Calculated properties

## Ca4LaS5 (I4/mmm, tetragonal)
r²SCAN results
lanthanum electric field gradient (V_zz): 3.71 ×10²¹ V/m²
asymmetry parameter of the electric field gradient at La: 0.00
La quadrupolar coupling constant C_Q (absolute value): 18.5 MHz
highest NQR transition frequency for La: 3.96 MHz

## Ge3Pt9Tb2 (C2/c, monoclinic)
r²SCAN results
V/N: 16.8 A^3/atom

## CuZn3Zr2 (P63/mmc, hexagonal)
r²SCAN results
maximum ρλ over the transport axes: 25.1 ×10⁻¹⁶ Ω m²
current spin polarisation P: -16 %

## Sc2Mg2Tc (I4/mmm)
r²SCAN results
interband ε_2 at 0.5 eV: 83
interband ε_2 at 0.75 eV: 49
interband ε_2 at 1 eV: 38
interband ε_2 at 1.25 eV: 24
interband ε_2 at 1.5 eV: 17
interband ε_2 at 2 eV: 20